Simulation summary

Compound; Case; Functional; Density of electronic states g(E) within roughly 0.2 eV on either side of the Fermi level [states/eV per atom]
LaAg2Zn; thin (11-20)-oriented layer, film thickness ~11 Å, plane indexed on the ordered lattice, Li replacing the outermost Ag atoms; BEEF-vdW; 0.984